DFT results

[hybrid DFT (HSE06)] Al10GaInSb2As10 (Fmm2, orthorhombic) (remark: doubtful: it includes the strain energy of another functional's geometry): ΔH_mix relative to InAl5SbAs5 (Pmm2) and GaAl5SbAs5 (Pmm2) = 0.565 meV per atom
[EAM (force field)] PtTa2 (I4/mcm, tetragonal): lowest ω_opt(Γ) (< 0 if imaginary) = 51.89 1/cm
[DFT (r2SCAN)] Al2In2PSb3 (P1, triclinic): lattice parameter along the a axis = 4.384 angstrom, lattice parameter b = 7.565 angstrom, cell length c = 7.596 angstrom
[DFT-LDA] Si5C3 (P3m1, trigonal) (remark: doubtful: it includes the strain energy of another functional's geometry): ΔHf = 0.11 eV/atom
[DFT (r2SCAN)] Ni4PtFeMn4, film with its surfaces parallel to the (110) planes, about 9 Å thick (on the ordered crystal's own axes), with Co for the outermost Mn: net magnetic moment μ = 2.05 Bohr magnetons per atom
[PET-OMat-S (machine-learned potential)] La8Ge3Se5 (R-3m): elastic stiffness c44 = 47.01 GPa, VRH Poisson's ratio = 0.269, longitudinal sound speed in the polycrystalline material = 4.150 km s⁻¹, transverse wave speed cT in a polycrystalline solid = 2.334 km s⁻¹, Debye temperature derived from elastic moduli = 249.8 K
[DFT-LDA] MgRhPdZn (F-43m), In substituting for Mg, 1 in 8 (remark: doubtful): density of states N(E) averaged over approximately EF ± 0.4 eV = 0.242 states/eV per atom
[mBEEF] GaCoTaLi (F-43m, cubic): harmonic average of the effective mass of holes over crystal directions = 0.452 m_e
[DFT (PBEsol)] AlCuIrMg (F-43m, cubic), nickel atom occupying an iridium lattice site, 1 in 8: substitutional energy = 0.61 eV
[PET-OMat-S (machine-learned potential)] Ni2Hf3Si4 (C2/m, monoclinic): Hill shear modulus = 83.08 GPa, Hill Young's modulus EH = 213.7 GPa, VRH Poisson's ratio = 0.286, longitudinal sound speed in the polycrystalline material = 5.444 km s⁻¹, transverse wave speed cT in a polycrystalline solid = 2.981 km s⁻¹, Debye temperature derived from elastic moduli = 400.3 K
[DFT (r2SCAN)] Hf4Ru5Sn (P4/mmm), (110) surface, 9.1 Å film (remark: doubtful): density of states N(E) averaged over approximately EF ± 0.2 eV = 0.556 states/eV per atom
[DFT (r2SCAN)] Pt3PdFe (Cm, monoclinic): density of states N(E) averaged over approximately EF ± 0.4 eV = 0.930 states/eV per atom, DOS spin polarization near EF = -34.05 %, Hill shear modulus = 72.09 GPa, Hill Young's modulus EH = 195.8 GPa, maximum site-projected spin moment = 3.499 μ_B, ΔH_mix relative to FePt4 (I4/m) and FePd4 (I4/m) = -12.75 meV per atom